Task: estimate the r2SCAN result for Cr6InLu3O24 (C2).
Answer: bulk elastic modulus 72 GPa

Q: What does r2SCAN+rVV10 give for MnZnF6 (R-3)?
A: The bulk elastic modulus is 46 GPa.

Task: estimate the r2SCAN result for Ga8Pt5Cs (P4/mmm).
Answer: bulk elastic modulus 50 GPa

Task: estimate the r2SCAN result for Re2WBa2O12 (P-1).
Answer: bulk elastic modulus 20 GPa

Task: estimate the r2SCAN result for LiNiCuZnSb2 (I212121).
Answer: bulk elastic modulus 84 GPa

Q: What does r2SCAN give for La3CSb (Pnma)?
A: The bulk elastic modulus is 58 GPa.

Task: estimate the r2SCAN result for RhIn2Ni4SbO12 (R3).
Answer: bulk elastic modulus 182 GPa

Task: estimate the r2SCAN result for Ga3Cu12Ni (P4/mmm).
Answer: bulk elastic modulus 157 GPa

Q: What does r2SCAN give for Na6CrO4(O2)2 (P31m)?
A: The bulk elastic modulus is 49 GPa.

Task: estimate the r2SCAN+rVV10 result for Zn2AsI (I-42d).
Answer: bulk elastic modulus 43 GPa

Q: What does r2SCAN+D4 give for Ta2Te3 (C2/m)?
A: The bulk elastic modulus is 39 GPa.

Task: estimate the r2SCAN result for Al7Sr2Ge (P4/mmm).
Answer: bulk elastic modulus 56 GPa